{"compound": "In2ZnSr", "space_group": "Cmcm, no. 63", "method": "r²SCAN", "electronic density of states at the Fermi level N(EF) [per eV per atom]": 0.32}
{"compound": "Cs4Mn3InCl12", "space_group": "Im-3m", "method": "r2SCAN+U+rVV10", "volume [Å3/atom]": 27.5}
{"compound": "La4NiTe3", "space_group": "Cmmm", "method": "r2SCAN+rVV10", "average Bader volume of La [Å³]": 24.8, "average Bader volume of Ni [Å³]": 31.6, "average Bader volume of Te [Å³]": 41.8}
{"compound": "BiCaNaCl6", "space_group": "P-31c, no. 163", "method": "r2SCAN+rVV10", "energy separation between the two highest valence bands [eV]": 0.00}